Compound  Functional  Remark  Result
cubic ScPtSb (110)/cubic ScAuSn (110) junction  r2SCAN+rVV10  -  ideal work of separation 3.17 J/m²; minimum atom–atom distance between film and substrate 2.72 Å; interfacial dipole -0.230 eV
trigonal AlPO<sub>4</sub> (10-10)/rhombohedral IrF<sub>3</sub> (01-12) junction, lattice match 2  r2SCAN+rVV10  -  ideal work of separation 1.28 J/m²; minimum atom–atom distance between film and substrate 1.73 Å; interfacial dipole 0.963 eV
trigonal MgBr<sub>2</sub> (0001)/trigonal Er<sub>2</sub>O<sub>2</sub>Se (0001) junction  r2SCAN+rVV10  -  ideal work of separation 0.347 J/m²; minimum atom–atom distance between film and substrate 3.40 Å; interfacial dipole -0.704 eV
hexagonal MoS<sub>2</sub> (0001)/rhombohedral InF<sub>3</sub> (01-12) junction  r2SCAN+rVV10  -  ideal work of separation 0.301 J/m²; minimum atom–atom distance between film and substrate 2.89 Å; interfacial dipole -0.263 eV
Pnma LaScO3(100) on Pnma YScO3(001)  r2SCAN+rVV10  -  ideal work of separation 2.90 J/m²; minimum atom–atom distance between film and substrate 2.06 Å; interfacial dipole 0.0668 eV
cubic NaCl (100)/cubic MgSe (100) junction, lattice match 2  r2SCAN+rVV10  -  ideal work of separation 0.235 J/m²; minimum atom–atom distance between film and substrate 2.69 Å; interfacial dipole -0.283 eV
rock-salt LiI (110)/tetragonal AlInAs<sub>2</sub> (100) [zincblende (110)] junction, lattice match 2  r2SCAN+rVV10  -  ideal work of separation 0.719 J/m²; minimum atom–atom distance between film and substrate 2.78 Å; interfacial dipole -0.981 eV
trigonal TiTe<sub>2</sub> (0001)/cubic BaSe (100) junction  r2SCAN+rVV10  this method failed a lab check: work of separation  ideal work of separation 0.393 J/m²
cubic NaCl (110)/tetragonal ZnCN<sub>2</sub> (110) junction  r2SCAN+rVV10  -  ideal work of separation 0.434 J/m²; minimum atom–atom distance between film and substrate 2.37 Å; interfacial dipole -0.710 eV
Fm-3m Au(111) on P42/mnm SnO2(100), fit 3  r2SCAN+rVV10  this method failed a lab check: work of separation  ideal work of separation 0.805 J/m²
tetragonal ZrO<sub>2</sub> (101)/trigonal SnS<sub>2</sub> (0001) junction  r2SCAN+rVV10  -  ideal work of separation 0.486 J/m²; minimum atom–atom distance between film and substrate 3.03 Å; interfacial dipole 0.662 eV
cubic HoTe (100)/cubic SrS (100) junction  r2SCAN+rVV10  this method failed a lab check: work of separation  ideal work of separation 0.805 J/m²
cubic TiN (100)/TiO<sub>2</sub> (100) (P4<sub>2</sub>/mnm) junction  r2SCAN+rVV10  this method failed a lab check: work of separation  ideal work of separation 1.56 J/m²
Im-3m Fe(100) on Pnma SrSnO3(010)  r2SCAN+rVV10  this method failed a lab check: work of separation  ideal work of separation 2.46 J/m²
4H SiC (11-20)/orthorhombic TlF (100) junction  r2SCAN+rVV10  -  ideal work of separation 0.565 J/m²; minimum atom–atom distance between film and substrate 2.83 Å; interfacial dipole 1.54 eV
rhombohedral KErTe<sub>2</sub> (10-11)/olivine-type Ca<sub>2</sub>GeO<sub>4</sub> (100) junction  r2SCAN+rVV10  -  ideal work of separation 0.618 J/m²; minimum atom–atom distance between film and substrate 2.59 Å; interfacial dipole 0.190 eV